According to DFT (PBEsol), an ultrathin sheet of ordered W0.5Mo0.5Se2 (+1.6% uniaxial strain along a shortest lattice vector) has an energy relative to the unstrained cell of 2.692 meV/atom and a uniaxial stress, positive in tension of 1.775 N/m. At the GLLB-SC level, ordered Sc0.25In0.5Ga0.25N (P3m1, #156) (+1.2% biaxial strain in the (0001) plane) shows an electron effective mass of 0.17 electron masses.